First-principles data

At the LDA level, rhombohedral Hf3Nb2N5 [R-3m] (at 6 GPa) shows a cell volume per atom of 10.6 A^3/atom.